Relaxed structures from a DFT study of an O vacancy near the interface of SiO2 on the polar faces of Al0.25Ga0.75N

They can include metastable forms and reference structures, such as a clean host or a free molecule. Learned potentials proposed many of the starting structures, and made any amorphous part.

A periodic cell (Al40Ga118H12N150O145Si66, charge +1, net moment 1 μB), relaxed in HSE06:
531
Lattice="11.0371 11.4701 0 -11.9201 11.4701 0 0.8757 -0.6175 24.9292" pbc="T T T"
N -2.972 7.149 0.518
N 2.325 8.863 0.488
N 1.832 20.302 0.45
N 3.353 5.797 0.643
N -6.891 11.069 0.563
N -3.363 18.599 0.57
N -2.054 4.18 0.717
N 0.204 6.473 0.702
N -6.069 7.937 0.679
N -2.522 15.589 0.701
N -5.677 16.35 0.741
N 2.849 17.192 0.748
N -0.28 17.903 0.728
N 1.022 3.397 0.79
N 5.506 7.962 0.781
N -0.698 9.57 0.844
N -3.705 10.299 0.831
N 7.657 10.312 0.822
N 4.58 11.082 0.753
N -10.121 11.88 0.812
N 9.824 12.564 0.832
N -4.703 13.353 0.85
N 5.819 16.391 0.769
N -1.228 21.037 0.84
N 1.473 11.916 0.86
N -1.537 12.58 0.926
N 6.75 13.372 0.855
N -7.805 14.159 0.914
N 0.59 14.866 0.873
N 3.676 14.176 0.971
Ga -1.174 7.72 1.231
Ga -7.404 9.303 1.209
Ga 2.795 4.004 1.339
Ga -0.296 4.73 1.335
Ga -3.431 5.425 1.315
Ga 1.944 7.062 1.279
Ga -4.251 8.491 1.282
Ga 4.085 9.295 1.321
Al 1.064 10.087 1.302
Ga -5.144 11.531 1.328
Ga -8.242 12.318 1.266
Ga -3.884 16.831 1.278
Ga 1.474 18.502 1.287
Ga -1.599 19.166 1.301
Al 0.569 21.534 1.257
Al 0.516 1.649 1.383
Al 5.051 6.171 1.39
Ga 7.276 8.475 1.43
Al -2.001 10.837 1.419
Al 9.404 10.842 1.424
Ga 6.302 11.586 1.43
Ga 3.279 12.353 1.429
Ga -2.91 13.825 1.406
Ga 8.536 13.88 1.397
Ga -0.777 16.156 1.359
Al 4.573 17.662 1.393
Al 0.149 13.124 1.463
Ga -6.025 14.616 1.488
Ga 5.45 14.665 1.495
Ga 2.333 15.459 1.458
N -1.2 7.723 3.21
N -4.325 8.479 3.245
N -7.386 9.23 3.208
N 1.11 9.997 3.214
N -8.226 12.327 3.242
N 0.637 21.455 3.178
N 0.584 1.649 3.255
N 2.801 4.015 3.291
N -0.305 4.704 3.273
N -3.444 5.451 3.275
N 5.014 6.219 3.282
N 1.983 7.022 3.258
N 7.179 8.481 3.331
N 4.115 9.222 3.284
N -2.042 10.788 3.297
N 9.412 10.792 3.288
N -5.162 11.553 3.28
N 0.181 13.112 3.326
N -2.953 13.862 3.346
N 8.52 13.884 3.333
N -0.758 16.158 3.301
N -3.887 16.91 3.258
N 4.561 17.694 3.287
N 1.524 18.486 3.267
N -1.641 19.188 3.253
N 6.331 11.57 3.35
N 3.276 12.343 3.36
N -6.019 14.669 3.395
N 5.459 14.688 3.41
N 2.359 15.475 3.384
Ga -10.001 11.807 3.839
Ga 1.029 3.437 3.904
Ga -2.079 4.215 3.927
Al 3.261 5.748 3.901
Ga 0.168 6.49 3.876
Ga -2.966 7.235 3.899
Al -6.059 7.998 3.863
Al 5.427 7.977 3.909
Al 2.378 8.762 3.911
Ga -0.701 9.505 3.86
Ga -3.831 10.269 3.9
Ga -6.926 11.028 3.893
Ga 1.492 11.806 3.917
Ga -1.603 12.582 3.927
Ga 9.862 12.597 3.916
Ga -7.817 14.127 3.906
Ga -2.532 15.662 3.936
Al -5.602 16.432 3.927
Al 5.873 16.455 3.937
Al 2.817 17.229 3.924
Ga -0.272 17.944 3.9
Ga -3.392 18.668 3.939
Al 1.929 20.238 3.876
Ga -1.149 20.98 3.865
Ga 7.654 10.283 3.967
Ga 4.567 11.029 3.967
Ga -4.72 13.331 3.957
Ga 6.761 13.368 3.989
Ga 3.678 14.15 3.985
Ga 0.581 14.904 3.961
N 0.994 3.442 5.839
N 3.232 5.753 5.801
N 0.187 6.454 5.844
N -2.956 7.252 5.847
N -6.068 8.031 5.773
N 5.415 8.022 5.804
N 2.4 8.741 5.826
N -0.705 9.514 5.806
N -9.997 11.816 5.787
N 1.491 11.813 5.849
N 9.869 12.583 5.846
N -7.816 14.121 5.849
N -5.598 16.438 5.816
N 5.88 16.448 5.826
N 2.79 17.231 5.822
N 1.953 20.216 5.801
N -1.155 20.989 5.807
N -2.036 4.215 5.867
N -3.862 10.31 5.859
N 7.619 10.312 5.902
N -6.892 11.014 5.86
N 4.595 11.011 5.915
N -1.604 12.58 5.86
N -4.736 13.306 5.89
N 6.746 13.319 5.915
N 3.673 14.129 5.913
N 0.551 14.913 5.888
N -2.482 15.678 5.877
N -0.257 17.921 5.864
N -3.396 18.708 5.874
Ga 2.776 3.955 6.438
Al -0.292 4.696 6.439
Al 1.927 6.979 6.423
Al -7.342 9.26 6.438
Ga -2.055 10.779 6.443
Al 1.485 18.458 6.427
Ga 0.609 21.511 6.442
Ga 0.611 1.627 6.452
Ga -3.398 5.469 6.515
Ga 5.008 6.238 6.508
Ga -1.176 7.746 6.458
Ga -4.309 8.511 6.492
Ga 7.176 8.502 6.519
Al 4.14 9.253 6.469
Ga 1.048 10.031 6.467
Ga 9.432 10.787 6.459
Al -5.164 11.555 6.469
Al 6.321 11.566 6.505
Ga -8.233 12.314 6.452
Ga 3.252 12.319 6.5
Ga 0.165 13.094 6.484
Ga -2.945 13.86 6.454
Ga 8.54 13.872 6.46
Ga -6.034 14.65 6.475
Ga 5.454 14.668 6.511
Ga 2.333 15.438 6.472
Al -0.741 16.164 6.463
Ga -3.845 16.922 6.528
Ga 4.567 17.726 6.508
Ga -1.614 19.216 6.469
N -0.294 4.665 8.322
N 1.931 6.958 8.321
N -0.739 16.136 8.342
N 1.489 18.434 8.326
N 0.647 1.579 8.394
N 2.808 3.917 8.371
N -1.201 7.77 8.401
N -7.301 9.233 8.351
N 4.177 9.231 8.375
N -10.415 10.098 8.405
N 1.063 10.091 8.425
N -2.043 10.765 8.377
N 9.439 10.77 8.386
N -5.165 11.576 8.365
N 6.318 11.582 8.393
N -8.253 12.356 8.408
N 3.229 12.358 8.449
N 0.203 13.049 8.422
N -2.946 13.851 8.37
N 8.537 13.856 8.374
N -6.059 14.695 8.428
N 2.367 15.393 8.403
N -1.643 19.243 8.409
N -3.443 5.444 8.465
N 5.059 6.242 8.495
N -4.347 8.482 8.454
N 7.135 8.481 8.473
N 5.423 14.702 8.457
N -3.887 16.909 8.473
N 4.619 17.719 8.498
Ga 0.117 6.46 8.931
Ga 2.379 8.757 8.917
Al -7.807 14.144 8.925
Ga -0.323 17.933 8.938
Ga 1.94 20.235 8.905
Ga 1.032 3.39 9.022
Ga -2.061 4.168 9.012
Ga 3.275 5.679 9.024
Ga -3.824 10.283 8.993
Ga 7.659 10.284 9.006
Ga -6.922 11.042 9.01
Ga 4.56 11.041 9.033
Al -9.966 11.842 9.029
Al 1.509 11.838 9.048
Ga -1.617 12.568 8.972
Ga 9.87 12.575 8.969
Ga -4.716 13.376 9.012
Ga 6.768 13.384 9.031
Al 3.673 14.151 8.955
Ga 0.589 14.861 9.043
Ga -2.506 15.629 9.018
Ga 2.837 17.159 9.039
Ga -2.966 7.241 9.098
Al -6.058 8.01 9.148
Ga -0.707 9.536 9.076
Al -5.603 16.416 9.135
Al 5.88 16.427 9.144
Ga -3.405 18.705 9.108
Ga -1.143 21.009 9.072
Al 5.421 8.005 9.155
N -7.833 14.192 10.759
N 3.645 14.196 10.792
N 1.917 20.162 10.838
N -2.044 4.105 10.922
N 0.154 6.483 10.852
N 2.358 8.683 10.85
N -3.785 10.291 10.908
N 7.696 10.292 10.918
N -1.622 12.583 10.872
N 9.862 12.586 10.868
N -2.485 15.571 10.925
N -0.285 17.958 10.857
N 0.993 3.308 10.963
N 3.203 5.719 11.005
N -2.944 7.242 11.037
N -6.949 11.02 10.998
N 4.531 11.021 11.019
N -9.927 11.857 10.981
N 1.546 11.851 10.994
N -4.665 13.382 10.96
N 6.816 13.385 10.974
N 0.553 14.778 10.984
N 2.763 17.196 11.021
N -3.383 18.706 11.044
N -6.136 8.077 11.14
N 5.344 8.078 11.138
N -0.655 9.577 11.071
N -5.607 16.398 11.097
N 5.874 16.403 11.103
N -1.094 21.049 11.065
Al 1.873 6.948 11.167
Al 1.434 18.427 11.17
Al 0.552 1.54 11.542
Ga -0.28 4.669 11.513
Ga -10.306 10.05 11.54
Ga -2.048 10.83 11.539
Ga 9.436 10.832 11.536
Ga -5.128 11.58 11.506
Ga 6.354 11.584 11.519
Ga -8.117 12.467 11.48
Ga 3.351 12.463 11.48
Al 0.105 13.008 11.548
Al -2.898 13.835 11.547
Al 8.585 13.839 11.544
Ga -0.722 16.142 11.517
Ga 2.749 3.886 11.632
Ga 1.172 10.044 11.563
Ga -6.1 14.546 11.563
Ga 5.383 14.553 11.589
Ga -3.315 5.408 11.661
Ga -1.148 7.735 11.73
Ga -4.26 8.542 11.673
Ga 7.221 8.538 11.674
Al -7.536 9.331 11.652
Al 3.94 9.33 11.655
Ga 2.305 15.365 11.662
Ga -3.757 16.87 11.664
Ga -1.587 19.206 11.734
Ga 4.971 6.218 11.792
Ga 4.532 17.687 11.811
O -6.845 13.451 13.014
O 4.662 13.478 13.048
O -8.761 9.69 13.108
O 2.684 9.719 13.104
O 0.246 0.951 13.157
H 2.805 3.766 13.153
O -0.089 5.136 13.248
H -0.932 7.841 13.248
O -0.201 12.417 13.162
O -2.598 13.605 13.237
O 8.882 13.602 13.232
H 2.359 15.264 13.187
O -0.526 16.627 13.247
O -4.979 11.399 13.274
O 6.51 11.393 13.285
H -1.374 19.326 13.252
O -2.774 5.266 13.374
O -3.941 8.921 13.437
O 7.55 8.911 13.436
O -3.211 16.704 13.375
O 4.969 6.099 13.62
O 4.535 17.508 13.64
O -2.39 11.045 13.709
O 9.1 11.039 13.701
Si -1.613 12.555 13.942
Si 9.869 12.552 13.935
Si -3.972 10.413 14.02
Si 7.521 10.402 14.017
Si -1.387 5.236 14.183
Si -1.822 16.701 14.184
Si -6.714 13.734 14.625
O 3.248 7.707 14.698
Si -8.449 9.257 14.692
Si 3.007 9.291 14.688
Si 4.796 13.743 14.658
O 2.855 19.148 14.696
O -5.549 14.884 14.761
O 5.974 14.877 14.808
O -7.074 10.04 14.929
O 4.407 10.046 14.888
Si 4.129 6.365 14.966
Si 3.725 17.809 15
O -8.189 14.169 15.121
O -1.313 3.996 15.213
O 2.998 5.217 15.194
O -1.364 6.544 15.174
O 3.324 14.173 15.173
O -1.712 15.469 15.216
O -1.831 18.012 15.169
O 2.596 16.676 15.309
O -0.842 1.451 15.47
O -4.54 10.482 15.543
O 6.951 10.462 15.54
O -6.3 12.484 15.546
O -1.269 12.925 15.474
O 1.161 3.223 15.643
O 5.201 12.474 15.561
O 0.752 14.685 15.73
Si 2.69 3.74 15.778
O -9.586 9.545 15.808
O 1.892 9.618 15.815
Si -6.083 10.918 15.849
Si 5.406 10.902 15.823
O -3.689 5.571 15.921
Si 2.287 15.191 15.873
O -4.177 17.046 15.881
Si -0.397 2.943 15.988
Si -0.822 14.41 16.01
Si -4.8 15.531 16.053
Si 6.72 15.528 16.097
O 5.035 6.548 16.338
Si -2.496 6.654 16.302
Si -2.984 18.12 16.276
O -6.385 6.555 16.357
O -2.808 8.248 16.547
O 8.626 8.245 16.51
O -0.56 9.696 16.642
O -0.992 21.069 16.63
O -3.769 14.471 16.703
O 7.734 14.465 16.769
O -5.982 15.715 17.149
Si 0.535 20.819 17.144
Si 0.97 9.458 17.154
O 5.533 15.72 17.185
O 2.973 3.795 17.345
Si 9.478 9.362 17.331
O 4.939 10.519 17.318
Si -1.995 9.4 17.361
O -6.544 10.576 17.351
O 2.58 15.2 17.445
O -0.811 3.045 17.563
O -2.903 10.716 17.642
O 8.641 10.728 17.613
O -1.292 14.507 17.569
Si 5.583 5.735 17.665
Si 5.196 17.218 17.689
O -2.472 17.63 17.733
O -1.964 6.166 17.752
O 1.101 8.002 17.903
O 0.676 19.355 17.876
Si -2.852 14.418 18.047
Si -2.355 2.954 18.09
O -10.069 10.484 18.238
O 1.42 10.608 18.231
O -4.51 6.259 18.516
O 6.907 6.256 18.5
Si 3.096 4.609 18.707
O 4.38 5.601 18.726
Si 4.968 11.031 18.841
O -3.052 13.046 18.847
Si 2.752 16.042 18.791
O 3.996 17.083 18.753
O -2.046 20.341 18.827
O 1.802 5.562 18.902
Si -2.994 5.769 18.937
O -1.548 8.955 18.858
Si -6.55 11.023 18.9
Si 8.062 11.499 18.937
O 8.508 13.04 18.886
Si -3.501 17.216 18.911
Si -3.464 11.504 18.965
O 4.071 12.375 18.99
O -3.351 15.607 19.041
O 1.445 16.973 19.006
O -2.829 4.156 19.088
O 6.483 11.438 19.134
O -7.463 12.359 19.072
Si 1.408 7.093 19.233
O -5.033 11.413 19.218
Si 0.983 18.503 19.247
O 3.294 3.418 19.764
O -7.037 9.747 19.795
O 4.483 9.801 19.807
Si -10.26 11.055 19.753
Si 1.265 11.111 19.778
O 2.064 1.138 19.933
O 2.704 7.769 19.938
O 3.045 14.877 19.874
Si -8.387 13.316 20.017
O 2.185 19.276 19.995
O 1.794 12.61 20.085
Si 3.28 13.294 20.077
Si 9.934 9.787 20.165
Si -1.499 9.886 20.192
O 8.642 10.732 20.242
O 11.174 10.81 20.198
O -0.274 10.936 20.208
O -0.32 18.344 20.217
O -2.51 6.504 20.287
O 0.156 6.968 20.271
O -2.808 10.806 20.271
O -2.997 17.903 20.282
Si 3.294 9.084 20.646
Si -8.211 9.101 20.711
O -9.348 10.245 20.811
O 2.11 10.161 20.77
Si -1.7 18.534 21.015
Si -1.244 7.171 21.056
O -1.426 8.759 21.329
O -1.91 20.122 21.297
O 4.224 13.237 21.397
O -7.619 13.388 21.432
O -7.854 8.651 22.238
O 3.727 8.665 22.175
O -6.232 11.23 22.154
O 5.79 11.24 22.374
O -1.301 6.494 22.549
O -1.698 17.834 22.518
Si -6.827 12.639 22.591
Si 5.091 12.671 22.618
O 5.541 4.486 23.114
O -5.356 8.622 23.135
O 2.949 5.062 23.198
O 1.129 18.724 23.245
O -1.361 2.138 23.331
O 1.613 7.458 23.276
O 6.225 13.574 23.348
O 4.891 15.644 23.283
O -0.431 15.691 23.332
O 1.231 0.63 23.431
O 0.163 4.335 23.364
O -4.152 6.202 23.381
O 9.101 10.914 23.356
O -1.703 13.329 23.406
O -5.682 13.465 23.402
O -3.139 15.51 23.389
O 2.311 16.124 23.386
O -4.25 17.988 23.41
O -2.547 4.498 23.515
O 4.995 6.901 23.53
Ga -5.464 10.361 23.514
O -3.702 10.813 23.528
O 1.152 12.384 23.533
Si 2.255 19.808 23.548
O -2.764 8.192 23.618
Si 2.804 8.48 23.557
O 6.989 8.982 23.592
O 2.125 9.958 23.623
O -1.136 10.286 23.647
O -8.047 12.198 23.642
O 4.203 18.079 23.56
Ga 1.308 5.702 23.674
Si -2.513 6.545 23.66
O -9.539 9.788 23.67
Ga 5.286 10.139 23.697
O 3.82 12.145 23.665
Ga -4.897 15.158 23.719
Ga 6.626 15.402 23.745
Ga 0.752 16.999 23.698
Si -2.67 18.242 23.743
Si -1.177 3.626 23.848
Si 4.391 5.338 23.771
Si -5.353 7.237 23.836
Ga 10.481 12.068 23.792
Si -1.71 14.874 23.815
O -2.408 19.838 23.755
Ga -0.604 12.003 23.877
Si 3.748 16.543 23.881
Si 6.455 7.41 23.978
Si 8.541 9.599 24.005
Si -2.612 9.745 23.977
Si -9.384 11.365 23.976
Si 2.368 11.496 24.033
H 1.884 2.786 24.696
H -0.386 20.408 24.747
H 0.123 9.04 24.752
H -3.833 12.702 24.757
H 7.539 12.787 24.762
H -6.777 13.567 24.833
H 1.491 14.242 24.779
H 4.592 13.585 24.887
